| crystal | space group | method | net magnetic moment [μB/atom] |
|---|---|---|---|
| PbCu3V2O8Cl2 | Ibam | r²SCAN+U | 0.0 |